First-principles data

TbScGe in I4/mmm, #139, (001) surface plane, 7.7 Å thick film by HSE12s => net magnetic moment 2.26 μB/atom
FeGe2, thin (100)-oriented layer, roughly 9 Å in thickness, outermost Ge sites occupied by Pb by HISS => net magnetic moment 0.80 μB/atom
Ni2AuZn, (100) film, about 8 Å thick (on the ordered crystal's own axes), with Ag for the outermost Au by r2SCAN meta-GGA (remark: doubtful: the cells may differ in a second way, such as a distortion that only some of them made, so their differences needn't come from the stated change) => net magnetic moment 0.18 μB/atom
CsReCl6 in R-3, #148, (11-20) surface plane, 14.0 Å thick film by HSE06 hybrid DFT => net magnetic moment 0.25 μB/atom